First-principles data

crystal	symmetry	method	remark	result
TaRu2RhAl2	P4mm	DFT-r2SCAN	-	density 10.49 g/cc; mean NN distance 2.614 Å; lattice constant a 3.085 Å; length of lattice vector c 8.982 Å; ⟨d<sub>NN</sub>⟩ (Ta site, 14-fold coordination) 2.849 Å
rhombohedral Ga<sub>5</sub>As<sub>4</sub>Sb	R3m	DFT-PBEsol	without LO-TO splitting	highest-frequency Γ mode without LO–TO splitting 263 cm^-1
Cd3Mg2STe4	R3m	PET-OMAD-S+D3(BJ) (machine-learned potential)	-	cell volume per atom 30.5 Å³ per atom
cubic CdSn	Pm-3m	DFT-PBEsol	-	DOS within ~0.2 eV of E<sub>F</sub> 0.467 states/eV per atom; direction-averaged Drude plasma frequency 9.868 eV; ρ<sub>0λ</sub> averaged over transport directions 7.045 10⁻¹⁶ Ω m²